DFT results

| Compound | Symmetry | Functional | Volume [Å³/atom] |
|---|---|---|---|
| Ga₄As₃P | P4̄3m | DFT (PBE) | 23.0 |
| Ga3AsSb2 | I-4m2 | DFT (r2SCAN) | 26.8 |